Simulation summary

With rev-vdW-DF2, we obtain for the elementary step CH3OH* + * → CH3O* + H* on Rh(100) a O-H distance in the transition state (breaking bond) of 1.33 Å, a magnitude of the transition state's imaginary frequency (rigid slab) of 1223 cm-1, a net Bader charge on the adsorbate in the transition state of -0.21 e and a zero-point correction to the forward barrier of -0.22 eV.

With rev-vdW-DF2, we obtain for the conversion of adsorbed H2O to adsorbed OH plus adsorbed hydrogen on Ru(0001) covered beforehand by 1.3 COD per nm² (1.59 nm² cell, cod: 1,5-cyclooctadiene) a O-H distance in the transition state (breaking bond) of 1.42 Å, a magnitude of the transition state's imaginary frequency (rigid slab) of 1180 cm-1, a net Bader charge on the adsorbate in the transition state of -0.40 e and a zero-point correction to the forward barrier of -0.20 eV.

With rev-vdW-DF2, we obtain for the reaction CH2OH* → HCHO* + H* on Al-terminated D023-ZrAl3(110) a O-H distance in the transition state (breaking bond) of 1.37 Å, a magnitude of the transition state's imaginary frequency (rigid slab) of 1304 cm-1, a net Bader charge on the adsorbate in the transition state of -1.58 e and a zero-point correction to the forward barrier of -0.18 eV.